Task: estimate the r2SCAN meta-GGA result for SrGaN [P4/nmm].
Answer: principal plasma energy ratio ħω_p,mid/ħω_p,max 1, average interband ε_2 from 800 to 2500 nm 8.6, mean absorption cross section per unit volume of a small sphere in water at wavelengths from 700 to 1350 nm 8.6 μm² per μm³ and mean absorption cross section per unit volume of a small sphere in water at wavelengths from 400 to 700 nm 23.4 μm² per μm³

Q: What does r2SCAN meta-GGA give for Mg3TeO6 [R-3]?
A: The effective hole mass m_h* along the direction of largest mass is 6.70 mₑ, the separation ΔE between the top valence band and the next lower band at the hole band edge is 0.18 eV, the minimum energy separation to the next conduction band for states near the CBM is 1.52 eV, the minimum VB1–VB2 splitting over states near the VBM is 0.12 eV, the energy of the lowest opposite-spin conduction state above the conduction band minimum is 0.00 eV and the magnitude of the exchange splitting of the valence band edge is 0.00 eV.

Task: estimate the PBEsol, at 300 K with vibrations result for NbB2 [P6_3/mmc].
Answer: PBEsol volume at 300 K including vibrational effects 10.35 Å³ per atom

Q: What does isotropic Eliashberg theory in PBEsol give for Ta2Nb [I4/mmm]?
A: The superconducting transition temperature from isotropic Eliashberg theory is 8.8 K.

Task: estimate the r2SCAN+rVV10 result for ZrI [P4/nmm].
Answer: atomic volume 31.0 Å³ per atom

Q: What does r2SCAN+rVV10 give for KSnI3 [R3c]?
A: The net magnetic moment μ is 0.00 μ_B/atom.

Task: estimate the r2SCAN meta-GGA result for Ca3Ga4Ge [I4/mcm].
Answer: net magnetic moment μ 0.00 μ_B/atom

Q: What does HSE06 hybrid DFT give for Li4(CN2)F2 [R-3m] (remark: without LO-TO splitting)?
A: The highest optical phonon frequency at Γ is 2215 cm-1.

Q: What does HSE06 hybrid DFT give for Sc2MoO6 [P-31m]?
A: The theoretical lowest direct bandgap is 2.97 eV.

Q: What does r2SCAN+rVV10 give for Be2Os(CN)6 [P1]?
A: The ρ is 3.17 g/cm³ and the cohesive energy is 6.20 eV/atom.

Q: What does r2SCAN+rVV10 give for Na2Ba2Pt [P6_3/mmc] (ISPIN = 1)?
A: The atomic volume is 43.3 Å³ per atom.

Task: estimate the r2SCAN+rVV10 result for Si3AsP2Cl3 [P31m].
Answer: effective mass of electrons 0.33 mₑ